Calculated properties

With r2SCAN with HSE06 band edges, we obtain for an Y antisite on the Ba site in orthorhombic Ba2Y(CO3)2F3 (Pbcn, No. 60) (in the growth that favours it most) a formation energy with the Fermi level at midgap of 1.36 eV. Calculations on a Cl antisite on the O site in orthorhombic Ca2VO4Cl (Pbcm, No. 57) (site 8e at 0.46 0.23 0.62, in the growth that favours it most) with r2SCAN with HSE06 band edges (remark: further charges may be stable) yield a formation energy with the Fermi level at midgap of 1.24 eV. With r2SCAN with HSE06 band edges, we obtain for O vacancy in SrNb4O11 (P6322) (site 12i at 0.06 0.44 0.65, in the growth that favours it most) (remark: further charges may be stable) a formation energy with the Fermi level at midgap of -1.38 eV. With r2SCAN+rVV10 with HSE06 band edges, we obtain for interstitial S in tetragonal Sr3Te2S (I4/mmm, No. 139) (in the growth that favours it most) (remark: further charges may be stable) a formation energy with the Fermi level at midgap of 0.76 eV. With r2SCAN with HSE06 band edges, we obtain for Pm on the Ba site in rhombohedral BaGeF6 (R-3m, No. 166) (in the growth that favours it most) a formation energy with the Fermi level at midgap of -0.01 eV. Calculations on O on N's site in Li8N2Se (I41md) (in the growth that favours it most) with r2SCAN with HSE06 band edges (remark: further charges may be stable) yield a formation energy with the Fermi level at midgap of 0.45 eV. With r2SCAN with HSE06 band edges, we obtain for Al on the Ti site in tetragonal Sm2Ti2O5S2 (I4/mmm, No. 139) (in the growth that favours it most) a formation energy with the Fermi level at midgap of 0.57 eV. Calculations on Pm on the Ba site in triclinic Ba(AsF6)F (P-1, No. 2) (in the growth that favours it most) with r2SCAN with HSE06 band edges yield a formation energy with the Fermi level at midgap of 0.99 eV.